Simulation summary

Within GGA-PBEsol, the (001) surface of YbNiGa (Pnma) (11.0 Å film) is found to have a surface energy of 1.49 J/m2.